Simulation summary

With HSE06 + Boltzmann transport with a constant mean free path, we obtain for InPd (Pm$\bar{3}$m) (structure optimized with r2SCAN) (remark: not checked against measurements) a relative resistivity change in a transverse magnetic field (orbital effect, averaged over three axes, B times mean free path of 100 T nm) of 0.49 %, a relative resistivity change in a transverse magnetic field (orbital effect, averaged over three axes, B times mean free path of 1000 T nm) of 15 %, an ordinary (orbital) longitudinal magnetoresistance averaged over three axes at a field–mean-free-path product of 100 T nm of 0.14 % and an ordinary (orbital) longitudinal magnetoresistance averaged over three axes at a field–mean-free-path product of 1000 T nm of 6.2 %.

Calculations on Nb$_{4}$KO$_{6}$ (P4/mmm) (structure optimized with r2SCAN) with r²SCAN + Boltzmann transport with a constant mean free path (remark: not checked against measurements) yield a relative resistivity change in a transverse magnetic field (orbital effect, averaged over three axes, B times mean free path of 100 T nm) of 0.54 %, a relative resistivity change in a transverse magnetic field (orbital effect, averaged over three axes, B times mean free path of 1000 T nm) of 22 %, an ordinary (orbital) longitudinal magnetoresistance averaged over three axes at a field–mean-free-path product of 100 T nm of 0.13 % and an ordinary (orbital) longitudinal magnetoresistance averaged over three axes at a field–mean-free-path product of 1000 T nm of 4.4 %.

With r²SCAN + SOC + Boltzmann transport with a constant mean free path, we obtain for Ba2Mg17 (R-3m) (r2SCAN structure) (remark: not checked against measurements) a relative resistivity change in a transverse magnetic field (orbital effect, averaged over three axes, B times mean free path of 100 T nm) of 11 %, a relative resistivity change in a transverse magnetic field (orbital effect, averaged over three axes, B times mean free path of 1000 T nm) of 210 %, an ordinary (orbital) longitudinal magnetoresistance averaged over three axes at a field–mean-free-path product of 100 T nm of 5.8 % and an ordinary (orbital) longitudinal magnetoresistance averaged over three axes at a field–mean-free-path product of 1000 T nm of 64 %.

With r²SCAN + Boltzmann transport with a constant mean free path, we obtain for AlSc$_{2}$Si$_{2}$ (P4/mbm) (structure optimized with r2SCAN) (remark: not checked against measurements) a relative resistivity change in a transverse magnetic field (orbital effect, averaged over three axes, B times mean free path of 100 T nm) of 1.7 %, a relative resistivity change in a transverse magnetic field (orbital effect, averaged over three axes, B times mean free path of 1000 T nm) of 29 %, an ordinary (orbital) longitudinal magnetoresistance averaged over three axes at a field–mean-free-path product of 100 T nm of 0.95 % and an ordinary (orbital) longitudinal magnetoresistance averaged over three axes at a field–mean-free-path product of 1000 T nm of 19 %.